First-principles data

When ErMn2O5 [Pbam] is calculated with r2SCAN+U, the largest spin moment within a sphere without 4f moments is 3.27 μB and the best other order less best altermagnet is -5.3 meV per magnetic atom.
When TmVO3 [Pnma] is calculated with r2SCAN+U, the largest spin moment within a sphere without 4f moments is 1.46 μB, the mean spin splitting in the top 1 eV of filled states is 0.013 eV, the mean spin splitting in the bottom 1 eV of empty states is 0.003 eV and the best other order less best altermagnet is 3.5 meV per magnetic atom.
We ran r²SCAN on TbFe6Ge6 [Cmcm, orthorhombic] and found that its largest spin moment within a sphere without 4f moments is 2.56 μB and its best other order less best altermagnet is -74 meV per magnetic atom.
We ran r²SCAN on PrCo3Ga2 [P6/mmm, hexagonal] and found that its largest spin moment within a sphere without 4f moments is 1.85 μB.
When Ba2PrRuO6 [Fm-3m, cubic] is calculated with r²SCAN, the largest spin moment within a sphere without 4f moments is 1.59 μB.
We ran r²SCAN on Er2FeSi2 [C2/m, monoclinic] and found that its largest spin moment within a sphere without 4f moments is 2.29 μB.
We ran r²SCAN on TmCo2B2C [I4/mmm, tetragonal] and found that its largest spin moment within a sphere without 4f moments is 0.98 μB.
When NdNi5Sn [P63/mmc] is calculated with r²SCAN, the largest spin moment within a sphere without 4f moments is 0.55 μB.
When Nd3ReO7 [Cmcm, orthorhombic] is calculated with r²SCAN, the largest spin moment within a sphere without 4f moments is 0.84 μB, the mean spin splitting in the top 1 eV of filled states is 0.007 eV, the mean spin splitting in the bottom 1 eV of empty states is 0.004 eV and the best other order less best altermagnet is -0.2 meV per magnetic atom.
We ran r²SCAN on TmCoGe [Pnma, orthorhombic] and found that its largest spin moment within a sphere without 4f moments is 1.17 μB and its best other order less best altermagnet is -4.0 meV per magnetic atom.
We ran r²SCAN on DyCr6Ge6 [Amm2, orthorhombic] and found that its largest spin moment within a sphere without 4f moments is 2.82 μB.
We ran r2SCAN+U on orthoferrite TbFeO3 and found that its largest spin moment within a sphere without 4f moments is 3.93 μB, its mean spin splitting in the top 1 eV of filled states is 0.017 eV, its mean spin splitting in the bottom 1 eV of empty states is 0.006 eV and its best other order less best altermagnet is 29 meV per magnetic atom.
We ran r²SCAN on ErCoC [P4_2/mmc, tetragonal] and found that its largest spin moment within a sphere without 4f moments is 1.31 μB and its best other order less best altermagnet is -136 meV per magnetic atom.
We ran r²SCAN on Pr5Ru2O12 [C2/m, monoclinic] and found that its largest spin moment within a sphere without 4f moments is 1.34 μB.
We ran r²SCAN on SmCo2In [Pmma, orthorhombic] and found that its largest spin moment within a sphere without 4f moments is 1.93 μB.
When Dy2Co3Si5 [C2/c, monoclinic] is calculated with r²SCAN, the largest spin moment within a sphere without 4f moments is 0.63 μB.
When Sr2NdCu2NbO8 [I4/mcm, tetragonal] is calculated with r2SCAN+U, the largest spin moment within a sphere without 4f moments is 0.60 μB, the mean spin splitting in the top 1 eV of filled states is 0.002 eV, the mean spin splitting in the bottom 1 eV of empty states is 0.00 eV and the best other order less best altermagnet is 0.0 meV per magnetic atom.
When ErMn6Ge6 [P6/mmm, hexagonal] is calculated with r²SCAN, the largest spin moment within a sphere without 4f moments is 2.44 μB and the best other order less best altermagnet is -178 meV per magnetic atom.
We ran r²SCAN on double perovskite Sr2TbRuO6 and found that its largest spin moment within a sphere without 4f moments is 1.60 μB, its mean spin splitting in the top 1 eV of filled states is 0.015 eV, its mean spin splitting in the bottom 1 eV of empty states is 0.009 eV and its best other order less best altermagnet is -0.6 meV per magnetic atom.
When Dy2FeC4 [Ibam] is calculated with r²SCAN, the largest spin moment within a sphere without 4f moments is 0.56 μB.
We ran r2SCAN+rVV10 on CsEr6CI12 [R-3, rhombohedral] and found that its largest spin moment within a sphere without 4f moments is 0.19 μB.
When PrCrO3 [Pnma] is calculated with r2SCAN+U, the largest spin moment within a sphere without 4f moments is 2.38 μB, the mean spin splitting in the top 1 eV of filled states is 0.015 eV, the mean spin splitting in the bottom 1 eV of empty states is 0.008 eV and the best other order less best altermagnet is 7.9 meV per magnetic atom.
We ran r²SCAN on Ba2TmCu3O7 [Pmmm] and found that its largest spin moment within a sphere without 4f moments is 0.42 μB.
We ran r²SCAN on Dy3FeGaS7 [P6_3, hexagonal] and found that its largest spin moment within a sphere without 4f moments is 3.32 μB, its mean spin splitting in the top 1 eV of filled states is 0.018 eV, its mean spin splitting in the bottom 1 eV of empty states is 0.008 eV and its best other order less best altermagnet is 0.0 meV per magnetic atom.
We ran r²SCAN on NdCrGe3 [P6_3/mmc, hexagonal] and found that its largest spin moment within a sphere without 4f moments is 2.71 μB and its best other order less best altermagnet is -70 meV per magnetic atom.
We ran r²SCAN on Ho5Co2Bi [I4/mcm, tetragonal] and found that its largest spin moment within a sphere without 4f moments is 1.08 μB and its best other order less best altermagnet is -14 meV per magnetic atom.
When NdVGe3 [P63/mmc] is calculated with r²SCAN, the largest spin moment within a sphere without 4f moments is 1.53 μB, the mean spin splitting in the top 1 eV of filled states is 0.042 eV, the mean spin splitting in the bottom 1 eV of empty states is 0.056 eV, the largest spin polarisation of a current is 0.0 % and the best other order less best altermagnet is 48 meV per magnetic atom.
When BaPr2FeS5 [I4/mcm, tetragonal] is calculated with r²SCAN, the largest spin moment within a sphere without 4f moments is 3.24 μB.
We ran r²SCAN on Er3Fe2Ge3 [Cmcm] and found that its largest spin moment within a sphere without 4f moments is 2.58 μB and its best other order less best altermagnet is -55 meV per magnetic atom.
We ran r2SCAN+U on Nd2CuO4 [Cmce, orthorhombic] and found that its largest spin moment within a sphere without 4f moments is 0.61 μB, its mean spin splitting in the top 1 eV of filled states is 0.014 eV, its mean spin splitting in the bottom 1 eV of empty states is 0.006 eV and its best other order less best altermagnet is 0.0 meV per magnetic atom.
We ran r²SCAN on Ho6Co2Ga [Immm] and found that its largest spin moment within a sphere without 4f moments is 0.91 μB.
We ran r²SCAN on DyCoC [P4_2/mmc, tetragonal] and found that its largest spin moment within a sphere without 4f moments is 1.33 μB and its best other order less best altermagnet is -144 meV per magnetic atom.